Relaxed structures from a DFT study of interstitial H in amorphous In-W oxide (In:W = 14:1)

They can include metastable forms and reference structures, such as a clean host or a free molecule. Learned potentials proposed many of the starting structures, and made any amorphous part.

A periodic cell (HIn56O96W4, charge +1), relaxed in HSE06:
157
Lattice="12.7012 0 0 0 12.7012 0 0 0 12.7012" pbc="T T T"
O 5.645 10.956 0.272
In 4.202 7.392 0.373
O 7.823 7.46 0.388
O 1.411 2.677 0.495
O 2.238 12.03 0.485
O 8.779 10.406 0.722
In 3.128 1.306 0.842
O 2.92 8.989 0.871
In 6.236 0.135 0.963
O 6.928 3.209 1.043
O 0.729 6.29 0.993
In 11.382 5.494 1.347
In 10.451 9.133 1.278
O 0.048 9.206 1.252
In 3.748 10.782 1.284
In 12.148 1.997 1.421
In 5.355 4.548 1.448
In 0.347 11.364 1.446
In 1.943 4.54 1.456
O 9.497 4.732 1.76
O 3.652 5.956 1.79
O 5.525 8.62 1.77
O 3.799 3.219 1.854
In 8.723 2.837 2.013
O 12.484 3.903 2.25
In 8.355 6.412 2.181
O 4.473 12.511 2.235
O 10.466 7.31 2.288
O 10.839 10.823 2.439
In 8.897 11.765 2.37
O 0.055 0.404 2.492
O 7.613 0.719 2.489
O 10.263 1.551 2.548
In 0.653 7.68 2.619
O 6.525 5.609 2.751
O 7.054 10.655 2.97
O 2.501 1.595 3.14
O 1.711 11.051 3.238
W 6.179 9.136 3.349
O 7.707 8.104 3.353
O 1.98 4.25 3.596
O 12.541 6.01 3.697
O 2.312 7.893 3.735
W 3.561 2.839 3.925
O 7.997 3.361 3.912
O 5.052 1.832 4.025
In 3.67 6.452 4.045
O 4.491 4.516 4.115
O 4.732 10.219 4.103
In 1.243 0.209 4.223
W 0.106 4.082 4.3
O 12.458 8.826 4.269
In 4.665 12.286 4.342
In 10.8 1.088 4.484
O 0.05 2.261 4.48
In 10.877 6.948 4.48
O 5.248 7.781 4.5
In 11.068 10.38 4.487
O 9.388 11.84 4.484
O 11.042 4.172 4.612
O 8.928 5.951 4.55
In 7.281 1.585 4.72
In 6.51 4.736 4.654
In 1.694 9.654 4.736
O 12.059 12.243 5.075
O 9.876 8.708 5.21
O 6.952 9.416 5.439
In 8.01 7.59 5.497
O 6.527 12.529 5.536
O 2.966 12.69 5.457
O 3.003 2.783 5.648
In 9.247 4.07 5.572
O 9.311 1.862 5.735
In 8.119 11.062 5.844
O 0.734 4.556 5.927
O 6.502 3.066 5.994
O 6.713 6.082 6.244
In 4.991 9.171 6.181
O 3.38 6.173 6.292
O 2.922 9.014 6.284
O 10.885 6.447 6.543
O 1.014 10.859 6.478
O 10.941 10.577 6.708
O 0.718 0.669 7.03
O 4.639 10.995 7.061
In 2.596 4.337 7.154
W 12.203 11.868 7.204
In 2.789 1.076 7.292
In 10.744 8.462 7.252
In 2.046 7.462 7.391
O 11.315 3.293 7.456
O 8.613 7.845 7.538
O 10.977 0.452 7.639
O 8.572 4.055 7.564
O 0.135 8.263 7.598
In 5.233 6.183 7.666
In 11.963 5.223 7.779
In 2.713 10.728 7.757
O 7.707 10.9 7.85
In 6.05 12.307 7.76
In 9.493 2.067 7.945
O 4.727 1.241 8.017
In 6.164 2.823 7.989
O 4.55 4.193 8.03
O 5.564 8.348 8.209
O 1.246 5.702 8.28
O 7.598 1.187 8.449
In 12.646 2.102 8.378
O 1.961 2.738 8.363
In 8.537 5.928 8.491
O 12.589 11.275 8.84
O 2.511 8.982 8.931
In 7.492 9.015 8.904
O 2.682 12.327 9.073
O 3.731 6.386 9.183
O 10.495 5.612 9.297
O 10.777 8.976 9.335
O 6.549 5.595 9.369
In 0.278 9.205 9.446
O 10.15 2.306 9.897
O 5.784 12.098 9.859
In 4.118 8.232 10.007
In 4.407 0.859 10.249
O 0.154 1.212 10.235
O 5.615 2.79 10.157
In 4.6 4.682 10.24
O 8.475 7.373 10.16
O 0.05 4.181 10.324
H 7.844 4.212 10.255
In 7.752 12.408 10.29
In 1.5 5.859 10.404
O 9.796 12.154 10.353
In 10.67 7.206 10.715
O 0.169 7.448 10.704
O 7.834 10.138 10.656
In 10.671 4.012 10.937
In 9.945 10.236 10.853
In 1.417 2.79 11.045
In 1.317 12.208 11.021
O 1.097 10.157 11.084
In 10.991 0.871 11.236
O 8.146 4.249 11.172
O 2.764 4.385 11.169
O 2.679 1.164 11.289
In 7.15 6.373 11.436
O 2.772 7.32 11.488
O 5.559 8.174 11.507
In 6.824 2.583 11.829
O 10.757 8.838 12.01
O 7.721 0.74 12.1
O 10.753 5.688 12.106
O 5.401 5.414 12.177
In 1.217 8.502 12.339
O 12.244 12.301 12.372
O 5.005 1.333 12.471
O 10.948 2.515 12.527
In 7.03 9.444 12.619

A periodic cell (HIn56O96W4, charge +1), relaxed in r2SCAN:
157
Lattice="12.7012 0 0 0 12.7012 0 0 0 12.7012" pbc="T T T"
O 5.69 11.084 0.233
O 2.109 12.006 0.348
O 1.384 2.625 0.444
In 4.228 7.353 0.391
O 7.939 7.585 0.41
O 7.072 3.142 0.68
O 8.843 10.521 0.749
In 6.267 0.34 0.813
O 2.97 9.025 0.786
In 3.041 1.249 0.862
O 0.742 6.178 0.999
In 5.41 4.343 1.236
In 3.768 10.833 1.185
In 11.413 5.388 1.345
In 10.421 9.011 1.338
O 0.052 9.121 1.255
In 12.095 1.941 1.402
In 0.264 11.293 1.405
In 1.975 4.471 1.461
O 5.609 8.648 1.653
O 9.513 4.662 1.75
O 3.652 5.893 1.782
In 8.707 2.76 1.932
O 3.799 3.174 1.857
In 8.355 6.352 2.119
O 4.408 12.558 2.162
O 12.466 3.796 2.288
O 10.474 7.203 2.317
O 0.13 0.373 2.397
In 9.012 11.918 2.365
O 7.556 0.765 2.45
O 10.2 1.345 2.532
O 10.861 10.731 2.469
O 6.509 5.496 2.557
In 0.63 7.578 2.6
O 7.162 10.633 2.924
O 2.484 1.571 3.161
O 1.656 11.005 3.203
O 7.743 8.032 3.332
W 6.261 9.125 3.26
O 1.965 4.197 3.643
O 12.534 5.903 3.725
O 2.317 7.874 3.657
O 8.007 3.302 3.834
O 5.052 1.791 4.03
W 3.55 2.821 3.952
In 3.65 6.395 3.979
O 4.762 10.226 3.981
O 4.491 4.472 4.137
In 1.219 0.164 4.213
W 0.06 4.006 4.327
O 12.398 8.708 4.266
In 4.649 12.286 4.272
In 10.829 6.856 4.449
O 5.234 7.762 4.354
In 10.751 1.082 4.548
O 0.008 2.157 4.471
In 6.539 4.739 4.508
O 8.847 5.878 4.547
In 11.028 10.312 4.502
O 9.378 11.857 4.501
In 7.255 1.559 4.695
O 10.987 4.06 4.671
In 1.624 9.58 4.683
O 12.02 12.194 5.03
O 9.848 8.628 5.227
O 6.954 9.396 5.405
O 2.958 12.599 5.449
O 6.511 12.502 5.537
In 9.144 4.053 5.641
In 7.976 7.545 5.559
O 3.003 2.714 5.694
O 9.269 1.867 5.786
O 6.542 3.105 5.938
In 8.105 11.052 5.867
O 0.671 4.404 5.999
In 4.91 9.191 5.95
O 6.609 6.055 6.126
O 3.31 6.103 6.229
O 2.866 8.949 6.248
O 0.936 10.783 6.403
O 10.889 6.312 6.477
O 10.882 10.544 6.712
O 0.729 0.628 6.929
O 4.64 10.959 6.988
W 12.174 11.831 7.141
In 2.555 4.279 7.173
In 10.791 8.305 7.189
In 2.831 1.03 7.289
In 5.141 6.115 7.547
In 2.092 7.406 7.49
O 10.981 0.469 7.629
O 8.563 7.738 7.604
O 0.157 8.216 7.607
In 2.688 10.659 7.633
O 11.234 3.237 7.679
O 8.457 4.009 7.666
In 11.958 5.175 7.811
In 5.993 12.27 7.776
In 6.231 2.852 7.946
O 5.358 8.297 7.941
O 7.786 10.899 7.91
In 9.457 2.035 8.019
H 6.32 8.375 8.022
O 4.753 1.277 8.056
O 4.52 4.152 8.06
In 12.671 1.983 8.335
O 1.224 5.628 8.31
O 7.585 1.118 8.386
O 1.942 2.673 8.42
In 8.46 5.793 8.815
O 12.626 11.299 8.792
O 2.626 12.251 8.913
O 2.482 9.039 8.985
O 3.607 6.459 9.071
In 8.527 9.264 9.111
O 10.675 8.981 9.212
O 10.563 5.723 9.304
O 6.359 5.873 9.366
In 0.193 9.254 9.425
O 5.778 12.107 9.878
In 4.107 8.226 10.026
O 9.664 2.427 10.128
O 5.879 2.894 10.143
In 4.674 4.724 10.224
O 9.885 12.23 10.177
In 7.806 12.379 10.165
O 0.073 1.16 10.297
O 8.552 7.468 10.264
In 4.654 1.064 10.388
O 0.02 4.18 10.402
In 1.479 5.857 10.439
O 0.173 7.511 10.689
In 1.486 12.185 10.743
In 10.668 7.353 10.765
O 8.049 10.304 10.842
In 10.607 4.194 10.939
O 8.374 4.729 10.94
In 1.456 2.781 10.971
O 2.713 1.155 11.098
O 2.821 4.376 11.126
O 0.886 10.258 11.125
In 10.868 1.014 11.241
In 7.641 2.826 11.365
In 7.169 6.473 11.481
O 2.768 7.296 11.497
O 5.57 8.233 11.496
In 10.086 10.838 11.675
O 7.789 0.8 11.956
O 10.797 8.982 12.039
O 5.379 5.523 12.174
O 10.841 5.84 12.155
In 1.236 8.551 12.306
O 4.86 1.41 12.493
O 10.852 2.63 12.586
In 7.032 9.533 12.597
O 11.538 12.154 12.583

A periodic cell (HIn56O96W4, charge +1), relaxed in HSE06:
157
Lattice="12.7012 0 0 0 12.7012 0 0 0 12.7012" pbc="T T T"
O 5.741 11.091 0.223
O 2.133 12.02 0.34
In 4.224 7.357 0.382
O 7.879 7.555 0.399
O 1.42 2.648 0.472
O 7.075 3.132 0.68
O 3 9.057 0.737
In 6.285 0.355 0.797
O 8.845 10.491 0.753
In 3.042 1.254 0.904
O 0.725 6.163 1.034
In 3.817 10.855 1.093
In 5.419 4.348 1.229
O 0.078 9.134 1.242
In 10.475 9.025 1.344
In 12.079 1.962 1.434
In 11.392 5.389 1.35
In 0.287 11.309 1.402
In 1.979 4.486 1.487
O 5.597 8.664 1.667
O 9.494 4.669 1.758
O 3.65 5.914 1.776
O 3.818 3.194 1.871
In 8.684 2.769 1.964
In 8.339 6.361 2.105
O 4.41 12.539 2.156
O 12.438 3.808 2.302
O 10.46 7.215 2.309
O 0.16 0.393 2.366
O 7.575 0.738 2.421
In 8.969 11.861 2.392
O 10.84 10.732 2.485
O 10.204 1.4 2.557
O 6.525 5.46 2.56
In 0.607 7.571 2.601
O 7.176 10.592 2.947
O 2.5 1.579 3.168
O 1.589 11.009 3.235
W 6.243 9.11 3.273
O 7.698 7.993 3.351
O 1.953 4.189 3.635
O 12.505 5.899 3.731
O 2.281 7.864 3.663
O 7.975 3.289 3.856
O 5.053 1.811 4.034
W 3.554 2.832 3.951
In 3.631 6.407 3.981
O 4.791 10.242 4.005
O 4.474 4.492 4.139
In 1.205 0.171 4.208
O 12.374 8.712 4.246
W 0.044 4.008 4.332
O 5.189 7.78 4.343
In 4.631 12.295 4.253
O 0.001 2.167 4.456
In 6.515 4.74 4.514
In 10.819 6.865 4.454
In 11.018 10.32 4.511
O 9.354 11.838 4.517
In 10.734 1.09 4.552
O 8.864 5.877 4.578
In 7.239 1.571 4.747
O 10.992 4.054 4.715
In 1.59 9.572 4.687
O 12 12.216 5.03
O 9.848 8.627 5.237
O 6.941 9.369 5.413
O 2.959 12.633 5.429
O 6.492 12.509 5.537
In 9.128 4.047 5.633
In 7.985 7.538 5.575
O 3.018 2.735 5.679
O 9.266 1.871 5.792
In 8.055 11.043 5.852
O 6.555 3.127 5.971
O 0.683 4.404 5.979
In 4.893 9.196 5.952
O 6.582 6.074 6.097
O 3.304 6.108 6.244
O 2.85 8.95 6.235
O 0.941 10.808 6.387
O 10.945 6.349 6.482
O 10.916 10.535 6.699
O 0.722 0.625 6.935
O 4.626 10.947 7.005
W 12.172 11.841 7.138
In 2.558 4.287 7.17
In 10.815 8.316 7.187
In 2.832 1.022 7.279
In 5.149 6.11 7.546
In 2.094 7.407 7.492
O 10.979 0.459 7.625
O 8.57 7.727 7.613
O 0.179 8.246 7.613
In 2.672 10.643 7.625
O 11.269 3.226 7.723
O 8.512 4.033 7.655
In 11.953 5.17 7.803
In 5.977 12.251 7.791
O 5.357 8.282 7.919
O 7.772 10.884 7.897
In 9.468 2.053 8.028
In 6.203 2.824 7.956
H 6.314 8.377 7.991
O 4.751 1.258 8.051
O 4.528 4.156 8.056
In 0.002 1.976 8.349
O 1.214 5.635 8.306
O 7.593 1.13 8.387
O 1.956 2.67 8.371
In 8.48 5.788 8.824
O 12.609 11.29 8.774
O 2.607 12.238 8.882
O 2.503 9.027 8.976
O 3.622 6.453 9.068
In 8.539 9.251 9.108
O 10.677 8.962 9.207
O 10.581 5.714 9.314
O 6.372 5.861 9.36
In 0.189 9.255 9.427
O 5.784 12.131 9.883
In 4.099 8.209 10.025
O 9.694 2.419 10.135
O 5.872 2.894 10.149
In 4.674 4.726 10.211
O 9.875 12.226 10.214
In 7.81 12.38 10.158
O 0.095 1.158 10.301
O 8.562 7.456 10.267
In 4.669 1.077 10.409
O 0.045 4.176 10.433
In 1.471 5.855 10.433
O 0.18 7.523 10.699
In 1.512 12.196 10.718
In 10.676 7.338 10.774
O 8.049 10.295 10.827
In 10.632 4.177 10.933
O 8.378 4.718 10.934
In 1.464 2.787 11.019
O 2.72 1.167 11.054
O 2.822 4.379 11.08
O 0.927 10.269 11.091
In 10.9 0.994 11.24
In 7.643 2.835 11.364
In 7.162 6.456 11.46
O 2.759 7.29 11.498
O 5.55 8.233 11.491
In 10.073 10.828 11.692
O 7.751 0.819 11.918
O 10.776 8.97 12.04
O 5.382 5.512 12.166
O 10.849 5.815 12.15
In 1.26 8.583 12.288
O 4.833 1.378 12.512
O 10.91 2.605 12.563
In 7.045 9.514 12.582
O 11.545 12.114 12.573

A periodic cell (HIn56O96W4, charge +1), relaxed in r2SCAN:
157
Lattice="12.7012 0 0 0 12.7012 0 0 0 12.7012" pbc="T T T"
In 4.435 7.387 0.343
O 5.616 11.101 0.259
O 1.338 2.681 0.489
O 8.749 10.523 0.471
O 2.166 12.044 0.483
O 7.082 3.137 0.568
O 8.217 7.606 0.743
In 6.231 0.328 0.797
In 3.058 1.298 0.85
O 3.159 9.026 0.867
O 0.611 6.088 1.001
In 5.45 4.349 1.246
O 0.225 9.23 1.249
In 12.139 1.821 1.284
In 2.063 4.553 1.313
In 11.299 5.322 1.311
In 9.964 8.88 1.303
In 3.763 10.881 1.34
O 9.199 4.794 1.434
In 0.312 11.338 1.505
O 3.702 5.941 1.706
O 5.771 8.625 1.667
In 8.701 2.734 1.818
O 3.804 3.203 1.832
In 8.965 11.889 2.23
O 4.477 12.635 2.21
O 7.511 0.761 2.426
O 10.112 1.262 2.355
O 12.059 3.686 2.373
O 10.625 7.173 2.392
O 10.666 10.566 2.39
In 0.435 7.587 2.539
O 12.587 0.328 2.647
In 8.32 6.313 2.571
O 6.41 5.483 2.702
O 7.239 10.634 2.913
O 2.455 1.497 3.122
O 1.752 11.109 3.244
W 6.261 9.185 3.308
O 1.814 4.094 3.476
O 7.763 8.093 3.499
O 2.161 7.851 3.612
O 7.981 3.345 3.717
O 12.535 5.889 3.775
W 3.413 2.837 3.921
In 3.633 6.519 3.903
O 4.812 10.301 3.955
O 5 1.934 4.07
O 4.265 4.547 4.206
W 12.665 4.005 4.302
O 12.355 8.764 4.282
In 4.627 12.369 4.296
In 1.196 0.208 4.357
In 10.788 1.008 4.356
O 5.184 7.854 4.361
O 9.344 11.863 4.424
O 12.668 2.155 4.542
In 10.928 10.307 4.47
In 7.311 1.539 4.58
In 6.308 4.613 4.596
O 8.949 5.924 4.599
In 10.923 6.953 4.589
In 1.605 9.614 4.621
O 10.951 4.092 4.838
O 11.97 12.113 5.074
O 9.803 8.675 5.348
O 6.936 9.422 5.481
O 2.98 12.595 5.544
O 6.488 12.554 5.497
O 2.799 2.67 5.617
In 9.018 3.992 5.578
In 7.973 7.541 5.649
O 9.312 1.808 5.66
In 8.091 11.108 5.834
O 6.728 3.074 5.954
O 0.631 4.457 5.988
O 6.544 6.088 6.052
In 4.941 9.163 6.095
O 3.251 6.283 6.227
O 2.869 9.084 6.177
O 0.895 10.775 6.452
O 10.889 6.469 6.598
O 10.771 10.594 6.801
O 0.731 0.622 6.88
In 2.484 4.35 7.084
O 4.683 10.95 7.085
W 12.129 11.81 7.155
In 2.812 1.119 7.349
In 1.928 7.532 7.287
In 10.634 8.43 7.399
In 5.091 6.119 7.545
O 10.998 0.518 7.641
O 8.597 4.003 7.628
O 4.438 4.129 7.619
O 0.048 8.308 7.633
In 2.694 10.781 7.633
O 8.541 7.7 7.744
In 5.979 12.417 7.721
In 11.983 5.237 7.781
O 11.254 3.327 7.948
O 7.691 10.983 7.864
In 9.463 2.031 7.95
In 6.208 3.052 7.998
O 4.741 1.374 8.068
O 5.492 8.293 8.128
In 12.678 1.961 8.283
O 1.262 5.752 8.303
O 7.57 1.18 8.414
O 1.905 2.769 8.448
In 7.365 9.077 8.802
O 12.573 11.324 8.828
In 8.437 5.706 8.891
O 2.497 8.993 8.865
O 6.415 5.226 8.97
O 2.581 12.337 8.982
O 10.548 5.77 9.346
O 3.81 6.284 9.316
In 0.326 9.307 9.443
O 10.777 8.954 9.471
O 5.76 12.116 9.834
In 4.141 8.267 9.939
O 9.672 2.231 10.087
In 7.803 12.299 10.092
O 5.779 2.857 10.191
O 0.015 1.307 10.272
O 9.877 12.05 10.301
In 4.553 1.014 10.358
In 1.755 5.917 10.403
In 4.904 4.807 10.479
O 7.995 7.247 10.469
O 0.111 4.395 10.564
O 7.823 10.095 10.557
H 7.053 7.389 10.725
O 0.415 7.55 10.732
In 10.704 4.018 10.796
O 8.483 4.463 10.825
In 11.07 7.237 10.776
In 1.461 2.878 10.969
In 1.297 12.324 10.968
In 9.896 10.192 11.058
O 1.025 10.299 11.121
O 2.647 1.216 11.182
In 10.845 0.888 11.27
In 7.615 2.623 11.258
O 2.944 4.409 11.352
O 5.595 8.336 11.421
O 2.911 7.382 11.527
O 7.778 0.669 11.935
O 10.535 5.762 12.113
O 10.815 8.778 12.152
O 5.79 5.623 12.286
In 8.25 5.886 12.277
In 1.446 8.676 12.366
O 4.853 1.397 12.457
O 10.774 2.633 12.547
In 6.926 9.586 12.516
O 12.202 12.628 12.588

A periodic cell (HIn56O96W4, charge +1), relaxed in HSE06:
157
Lattice="12.7012 0 0 0 12.7012 0 0 0 12.7012" pbc="T T T"
O 5.42 11.176 0.2
In 4.38 7.381 0.302
O 1.411 2.67 0.437
O 8.542 10.421 0.438
O 2.258 12.086 0.468
O 7.204 3.573 0.69
In 6.196 0.258 0.842
In 3.163 1.359 0.807
O 3.163 9.022 0.841
O 8.27 7.248 0.858
O 0.656 6.166 1.009
O 0.266 9.293 1.235
In 12.191 1.801 1.272
In 5.342 4.509 1.34
In 9.744 8.774 1.31
In 1.97 4.531 1.38
In 11.392 5.378 1.409
In 0.424 11.357 1.417
In 3.677 10.861 1.479
O 5.823 8.708 1.608
O 9.413 4.688 1.659
O 3.645 5.969 1.738
O 3.799 3.224 1.844
In 8.73 2.714 1.928
O 4.474 12.668 2.209
O 12.315 3.703 2.268
In 8.916 11.852 2.284
O 7.543 0.783 2.362
O 10.161 1.285 2.441
O 10.729 7.233 2.415
O 10.433 10.433 2.425
In 0.393 7.666 2.543
O 12.654 0.279 2.581
In 8.319 6.185 2.665
O 6.388 5.5 2.81
O 2.467 1.54 3.137
O 7.22 10.652 3.082
O 1.885 11.097 3.204
W 6.249 9.132 3.283
O 1.87 4.132 3.507
O 7.734 8.072 3.486
O 2.117 7.875 3.627
O 12.532 5.887 3.74
O 7.946 3.374 3.79
W 3.419 2.855 3.944
In 3.55 6.511 3.924
O 4.799 10.327 3.931
O 5.008 1.967 4.063
O 4.266 4.567 4.209
In 1.201 0.202 4.295
W 12.698 3.999 4.277
O 5.119 7.895 4.267
O 12.357 8.826 4.292
In 4.575 12.387 4.294
In 10.783 1.029 4.435
O 12.685 2.155 4.506
In 10.895 10.316 4.481
O 9.355 11.909 4.451
In 7.254 1.614 4.649
O 10.94 4.055 4.607
In 10.961 6.981 4.6
In 1.598 9.646 4.63
In 6.278 4.627 4.685
O 8.972 5.941 4.661
O 11.999 12.132 5.042
O 9.791 8.652 5.352
O 6.894 9.355 5.532
O 6.426 12.608 5.46
O 2.942 12.677 5.524
O 2.834 2.712 5.638
In 9.128 4.02 5.583
In 7.939 11.112 5.635
O 9.261 1.838 5.654
In 7.999 7.536 5.7
O 0.663 4.484 5.895
O 6.65 3.09 6.025
O 6.487 6.167 6.045
In 4.878 9.2 6.029
O 3.222 6.287 6.231
O 2.845 9.073 6.183
O 0.963 10.84 6.415
O 10.913 6.484 6.606
O 10.888 10.522 6.744
O 0.684 0.639 7.007
O 4.658 10.986 7.047
In 2.459 4.359 7.114
W 12.153 11.814 7.155
In 1.911 7.535 7.31
In 2.742 1.134 7.371
O 11.308 3.292 7.407
In 10.638 8.436 7.413
O 10.928 0.428 7.542
O 8.616 4.034 7.601
In 5.079 6.166 7.552
O 4.405 4.187 7.709
O 0.048 8.327 7.658
In 2.686 10.776 7.657
O 7.674 11.097 7.701
In 5.968 12.443 7.693
In 11.93 5.194 7.802
O 8.513 7.742 7.808
In 9.479 2.056 7.873
O 4.721 1.37 8.039
In 6.16 3.081 8.035
O 5.43 8.357 8.083
O 1.203 5.75 8.278
In 12.523 1.999 8.386
O 1.829 2.77 8.429
O 7.608 1.266 8.495
In 7.271 9.241 8.567
O 12.561 11.282 8.808
O 2.462 9.018 8.867
O 6.413 5.287 9.008
In 8.449 5.618 8.979
O 2.673 12.326 9.021
O 3.756 6.364 9.239
O 10.548 5.661 9.384
O 10.753 8.927 9.499
In 0.27 9.277 9.487
O 10.463 2.187 9.719
O 5.822 12.148 9.815
In 4.094 8.292 9.922
O 5.612 2.915 10.143
In 7.84 12.44 10.091
In 4.559 0.994 10.289
O 0.236 1.183 10.269
In 4.785 4.889 10.418
In 1.63 5.909 10.39
O 7.761 10.058 10.415
O 9.832 12.027 10.424
O 0.112 4.285 10.459
O 8.396 6.941 10.709
In 10.913 7.189 10.823
H 7.56 7.408 10.84
O 0.295 7.515 10.771
In 1.528 2.833 10.918
In 10.754 3.916 10.879
O 8.507 4.116 10.878
In 9.782 10.117 11.047
In 1.456 12.271 10.983
O 1.077 10.265 11.116
In 11.026 0.801 11.206
O 2.874 4.428 11.211
O 2.785 1.208 11.25
O 5.533 8.359 11.39
In 7.115 2.654 11.541
O 2.852 7.369 11.484
O 7.734 0.748 11.952
O 10.606 5.62 12.171
O 10.682 8.737 12.193
O 5.549 5.61 12.27
In 6.721 9.755 12.329
In 8.394 5.515 12.433
In 1.425 8.632 12.366
O 5.071 1.577 12.456
O 10.828 2.47 12.507
O 12.298 12.579 12.567

A periodic cell (HIn56O96W4, charge -1), relaxed in r2SCAN:
157
Lattice="12.7012 0 0 0 12.7012 0 0 0 12.7012" pbc="T T T"
O 5.698 11.056 0.225
In 4.229 7.338 0.403
O 7.894 7.554 0.421
O 1.378 2.445 0.544
O 2.201 11.97 0.492
O 7.143 3.134 0.634
O 8.871 10.494 0.595
In 6.281 0.32 0.779
In 3.107 1.217 0.9
O 2.946 8.98 0.855
O 0.652 6.597 1.082
In 5.455 4.304 1.21
In 3.818 10.769 1.228
In 12.135 1.832 1.326
In 10.465 9.16 1.319
O 0.034 9.325 1.333
In 1.927 4.555 1.391
In 11.461 5.553 1.407
In 0.374 11.398 1.556
O 9.562 4.784 1.742
O 5.556 8.671 1.725
In 8.849 2.847 1.809
O 3.81 3.195 1.824
O 3.636 5.931 1.818
O 12.462 3.819 2.231
In 8.365 6.414 2.161
O 4.471 12.528 2.185
In 8.949 11.867 2.324
O 7.539 0.717 2.426
O 10.418 7.356 2.356
O 10.178 1.353 2.465
O 6.518 5.495 2.526
O 10.792 10.819 2.529
O 12.657 0.384 2.693
In 0.611 7.803 2.737
O 7.183 10.596 2.935
O 2.49 1.559 3.162
W 6.207 9.139 3.339
O 7.668 8.006 3.404
O 1.708 11.064 3.352
O 1.965 4.247 3.552
O 8.04 3.305 3.72
O 12.47 5.977 3.654
O 2.299 7.947 3.822
W 3.544 2.858 3.906
O 5.056 1.839 4.003
In 3.629 6.432 4
O 4.493 4.51 4.136
O 4.781 10.26 4.077
W 0.057 4.058 4.275
In 4.638 12.329 4.302
In 1.226 0.222 4.353
In 10.825 1.061 4.428
O 12.399 8.823 4.39
O 0.045 2.237 4.542
In 6.544 4.727 4.473
In 10.82 6.934 4.491
O 5.199 7.803 4.451
O 9.342 11.891 4.512
In 7.321 1.529 4.556
O 10.992 4.11 4.635
O 8.864 5.876 4.56
In 10.992 10.381 4.577
In 1.649 9.665 4.863
O 12.015 12.215 5.179
O 9.812 8.69 5.277
O 6.958 9.405 5.459
O 6.509 12.539 5.509
O 2.971 12.681 5.511
O 2.979 2.771 5.63
In 9.13 3.994 5.576
In 7.982 7.536 5.575
O 9.332 1.843 5.705
O 6.669 3.078 5.859
O 0.705 4.565 5.906
In 8.099 11.079 5.892
O 6.613 6.044 6.107
In 4.975 9.193 6.148
O 3.33 6.157 6.241
O 2.918 8.987 6.385
O 10.898 6.424 6.512
O 0.981 10.849 6.549
O 10.895 10.551 6.796
O 4.609 11.024 7.02
O 0.656 0.686 7.073
In 2.625 4.325 7.143
In 10.718 8.399 7.322
W 12.155 11.881 7.282
In 2.79 1.035 7.352
In 2.081 7.411 7.529
O 11.244 3.249 7.558
O 8.457 3.971 7.645
In 5.204 6.246 7.572
O 8.599 7.675 7.611
In 11.981 5.198 7.733
O 0.139 8.22 7.653
In 5.987 12.335 7.747
O 10.909 0.426 7.772
In 2.708 10.695 7.799
In 6.277 2.854 7.871
O 4.644 4.215 7.945
O 7.679 10.884 7.91
O 4.745 1.326 8.034
In 9.482 2.024 7.966
O 5.54 8.395 8.174
O 7.608 1.087 8.345
O 1.997 2.722 8.321
O 1.237 5.613 8.32
In 12.697 2.171 8.481
In 8.509 5.726 8.823
In 7.501 8.928 8.915
O 12.603 11.275 8.912
O 3.637 6.458 9.043
O 2.614 12.312 9.041
O 2.48 9.03 9.064
O 10.591 5.63 9.288
O 6.417 5.859 9.381
O 10.774 8.974 9.389
In 0.271 9.202 9.507
O 5.739 12.127 9.854
In 4.135 8.204 10.036
O 9.682 2.301 10.098
O 5.922 2.837 10.086
In 4.766 4.671 10.139
In 7.773 12.294 10.141
O 12.68 3.93 10.197
O 8.538 7.441 10.244
O 0.03 1.152 10.308
O 9.85 12.071 10.317
In 4.567 1.053 10.359
In 1.555 5.749 10.469
O 7.801 10.12 10.648
In 10.733 7.199 10.736
O 0.234 7.395 10.697
O 2.91 4.167 10.778
O 8.422 4.662 10.924
In 10.629 4.055 10.95
In 9.896 10.18 10.985
In 1.318 12.192 10.981
In 1.421 2.74 11.146
O 2.676 1.103 11.206
O 0.904 10.18 11.236
In 10.838 0.873 11.305
In 7.662 2.749 11.312
In 7.203 6.405 11.5
O 2.805 7.253 11.511
O 5.583 8.198 11.536
O 7.777 0.737 11.914
O 5.389 5.463 12.148
O 10.993 5.696 12.122
O 10.862 8.8 12.071
H 1.349 4.856 12.394
In 1.171 8.416 12.427
O 4.891 1.421 12.473
O 10.669 2.553 12.628
In 7.029 9.495 12.633
O 12.163 12.62 12.665
